1. BiSbS2Te (space group Cm): r2SCAN+D3(BJ) (remark: doubtful: the cell and its end members may not have kept one structure) ΔH_mix relative to Bi2S2Te (R3m) and Sb2S2Te (R3m) -0.325 meV atom⁻¹